Calculated properties

[r²SCAN with HSE06 band edges] Mg2Ge3O8 (#12), point defect Al_Mg, in the growth that favours it most (remark: further charges may be stable): E_form (E_F at midgap) = -0.01 eV